Crystal & Symmetry & Theory & Result \\
\hline
tetragonal Mg$_{3}$Ni$_{4}$Al & #123 & r²SCAN & ε$_{2}$^inter(0.5 eV) 78; ε$_{2}$^inter(0.75 eV) 35; ε$_{2}$^inter(1 eV) 24; ε$_{2}$^inter(1.25 eV) 18; ε$_{2}$^inter(1.5 eV) 14; ε$_{2}$^inter(2 eV) 11 \\
orthorhombic Y$_{2}$Zn$_{5}$Ga & #63 & r²SCAN & ε$_{2}$^inter(3 eV) 13; ε$_{2}$^inter(5 eV) 7.9 \\
tetragonal Ca$_{2}$Cu$_{4}$SnGe$_{3}$ & #115 & r²SCAN & ε$_{2}$^inter(3 eV) 12; ε$_{2}$^inter(5 eV) 6.7 \\
tetragonal AgAuIn$_{2}$Se$_{4}$ & #121 & r2SCAN+rVV10 & ε$_{2}$^inter(0.5 eV) 3.8; ε$_{2}$^inter(0.75 eV) 3.5; ε$_{2}$^inter(1 eV) 3.4; ε$_{2}$^inter(1.25 eV) 3.5; ε$_{2}$^inter(1.5 eV) 4.3; ε$_{2}$^inter(2 eV) 5.0 \\
Hf4CN3 & Pm-3m & r²SCAN & ε$_{2}$^inter(0.5 eV) 85; ε$_{2}$^inter(0.75 eV) 20; ε$_{2}$^inter(1 eV) 6.2; ε$_{2}$^inter(1.25 eV) 3.1; ε$_{2}$^inter(1.5 eV) 2.6; ε$_{2}$^inter(2 eV) 2.1 \\
tetragonal Hf$_{2}$FeIr & #123 & r²SCAN & ε$_{2}$^inter(3 eV) 16; ε$_{2}$^inter(5 eV) 11 \\
trigonal ScRhSb$_{2}$ & #164 & r²SCAN & ε$_{2}$^inter(0.5 eV) 39; ε$_{2}$^inter(0.75 eV) 27; ε$_{2}$^inter(1 eV) 16; ε$_{2}$^inter(1.25 eV) 13; ε$_{2}$^inter(1.5 eV) 17; ε$_{2}$^inter(2 eV) 22 \\
orthorhombic CaAg$_{2}$In$_{5}$ & #71 & r²SCAN & ε$_{2}$^inter(0.5 eV) 46; ε$_{2}$^inter(0.75 eV) 56; ε$_{2}$^inter(1 eV) 74; ε$_{2}$^inter(1.25 eV) 65; ε$_{2}$^inter(1.5 eV) 46; ε$_{2}$^inter(2 eV) 23 \\